DFT results

wurtzite aluminium nitride, Zn_Al–Hf_Al complex, charge -1, spin 1/2, about Cs symmetry, nucleus: Al with 4 N at 1.87 to 1.91 Å, 3.26 Å from the atom with the most spin by hybrid DFT (HSE06) (remark: the isotropic part lacks core polarization) => aluminum-27 A-tensor principal value closest to zero 34.4 MHz, ²⁷Al principal hyperfine constant Aii (middle in magnitude) 34.4 MHz, principal ²⁷Al hyperfine coupling of largest magnitude 40.0 MHz